* hydroxylated α-Al$_2$O$_3$(0001) surface (15.3 bridging OH nm⁻²), reaction O-H* + Ga2Cl6 → O-Ga2Cl5* + HCl (first ligand exchange), 1.37 nm² cell: transition-state theory on ωB97M-V//r²SCAN+rVV10 (remark: r2SCAN+rVV10 missed its lab check on barriers; a barrierless path may exist; a higher saddle may lie on the way; the products lie above the transition state) log10 of the surface reaction rate constant in s⁻¹, starting from the adsorbed state, at 100 °C -2.4, log10 of the surface reaction rate constant in s⁻¹, starting from the adsorbed state, at 200 °C 1.0, log10 of the surface reaction rate constant in s⁻¹, starting from the adsorbed state, at 300 °C 3.1, log10 of the surface reaction rate constant in s⁻¹, starting from the adsorbed state, at 400 °C 4.6